compound & case & method & remark & result \\
\hline
α-cristobalite SiO$_2$(101) surface with 4.9 single silanol groups/nm² & reaction O-GaMe2* + O → O-GaMe(CH2)* + OH (hydrogen abstraction by a radical; following O-H* + GaMe3 → O-GaMe2* + CH4; the grafted Ga is bonded to one O and one OH of the surface), 1.63 nm² cell & r2SCAN+rVV10 & not checked against measurements; no other adsorption site was searched & binding energy of the reactant to the surface (negative if bound) -0.41 eV \\
H/Si(001)-(2×1) with unrebonded SB-type steps & reaction SnCl4(g) + H* → SnCl3* + HCl(g) (exchange with a surface group; the two bonds swap partners) at a surface Si atom at a step's edge, 4.73 nm² cell & HSE06-D3(BJ)//r2SCAN+rVV10 with a CCSD(T) cluster correction & not checked against measurements & E$_{ads}$ of the unreacted molecule (negative = bound) -0.47 eV; energy change on going from the separated reactants to the separated products -0.15 eV; ΔE$_{rxn}$ from the separated reactants to the adsorbed products, prior to desorption -0.42 eV; desorption energy E$_{des}$ (gaseous product) 0.27 eV \\